DFT results

| formula | system | method | remark | quadrupole coupling C_Q of ¹⁷O [MHz] |
|---|---|---|---|---|
| amorphous In2O3 (a-In2O3) | O atom (bonded to 4 In at 2.12 to 2.27 Å), defect-free, quenched sample 5 | LAK on r2SCAN geometries | such values missed their lab check; a learned potential made the glass | -1.33 |
| amorphous InGaZnO4 (cooled at 3 K/ps) | O atom (bonded to 1 Ga and 2 Zn; 3.84 Å from the defect) at an O vacancy (charge +2; the missing O was bonded to 3 Ga; nearest metals Ga at 1.6 Å, Ga at 2.1 Å, Ga at 2.7 Å, Ga at 2.7 Å and In at 3.2 Å) | HSE06 on r2SCAN geometries | such values missed their lab check; a learned potential made the glass; includes a lasting rearrangement of the glass | 3.24 |